At the r2SCAN level, TiPd2Cu (space group I4/mmm) shows a ratio of absorption cross-section to particle volume for a small sphere suspended in water at wavelengths of 400 to 700 nm of 9.8 μm²/μm³ and a ratio of absorption cross-section to particle volume for a small sphere suspended in water at wavelengths of 700 to 1350 nm of 3.2 μm²/μm³.
At the r2SCAN level, MgCuAl2 (space group No. 63) shows a ratio of absorption cross-section to particle volume for a small sphere suspended in water at wavelengths of 400 to 700 nm of 8.1 μm²/μm³ and a ratio of absorption cross-section to particle volume for a small sphere suspended in water at wavelengths of 700 to 1350 nm of 4.1 μm²/μm³.
According to r2SCAN, Rh2PdSi2 (space group No. 127) has a ratio of absorption cross-section to particle volume for a small sphere suspended in water at wavelengths of 400 to 700 nm of 19 μm²/μm³ and a ratio of absorption cross-section to particle volume for a small sphere suspended in water at wavelengths of 700 to 1350 nm of 6.9 μm²/μm³.
At the r2SCAN level, Ni4InSn6 (space group No. 121) shows a ratio of absorption cross-section to particle volume for a small sphere suspended in water at wavelengths of 400 to 700 nm of 14 μm²/μm³ and a ratio of absorption cross-section to particle volume for a small sphere suspended in water at wavelengths of 700 to 1350 nm of 4.9 μm²/μm³.
According to r2SCAN, ScPdZnAl (space group No. 216) has a ratio of absorption cross-section to particle volume for a small sphere suspended in water at wavelengths of 400 to 700 nm of 21 μm²/μm³ and a ratio of absorption cross-section to particle volume for a small sphere suspended in water at wavelengths of 700 to 1350 nm of 4.2 μm²/μm³.
According to r2SCAN, La5Pt4AuAl15 (space group No. 107) has a ratio of absorption cross-section to particle volume for a small sphere suspended in water at wavelengths of 400 to 700 nm of 17 μm²/μm³ and a ratio of absorption cross-section to particle volume for a small sphere suspended in water at wavelengths of 700 to 1350 nm of 5.2 μm²/μm³.
According to r2SCAN, TbNiGa (space group No. 62) has a ratio of absorption cross-section to particle volume for a small sphere suspended in water at wavelengths of 400 to 700 nm of 18 μm²/μm³ and a ratio of absorption cross-section to particle volume for a small sphere suspended in water at wavelengths of 700 to 1350 nm of 5.9 μm²/μm³.
According to r2SCAN, Ca2Ag2Ge (space group No. 12) has a ratio of absorption cross-section to particle volume for a small sphere suspended in water at wavelengths of 400 to 700 nm of 27 μm²/μm³ and a ratio of absorption cross-section to particle volume for a small sphere suspended in water at wavelengths of 700 to 1350 nm of 8.2 μm²/μm³.